Computed values

| Compound | Symmetry | Theory | Net magnetic moment [μB/atom] |
|---|---|---|---|
| Al$_{35}$SiAs$_{18}$P$_{18}$ | Pm | r²SCANh | 0.00 |
| LiLuCl4 | P2/c | DFT-r2SCAN | 0.00 |
| AlZnAsSe | R3m | HSE06+D3 | 0.00 |
| Sc3MgCd4 | I4/mmm | DFT-r2SCAN | 0.00 |
| Nb$_{2}$Se | C2/m | DFT-PBEsol | 0.00 |
| TaAg$_{24}$P$_{7}$Se$_{32}$ | Cm | r²SCANh | 0.00 |
| In$_{2}$SeS | R3m | optB86b-vdW | 0.00 |
| Pd$_{2}$NiAgO$_{6}$ | Cmmm | DFT-r2SCAN | 0.00 |
| Ru$_{2}$ScLu | Fm$\bar{3}$m | DFT-r2SCAN | 0.00 |
| Fe3BO6 | Pnma | r²SCAN+U | 0.00 |
| AgTa2Te4 | C2/m | r²SCAN+rVV10 | 0.00 |
| Rh$_{3}$Te$_{8}$ | R$\bar{3}$ | r²SCAN+rVV10 | 0.00 |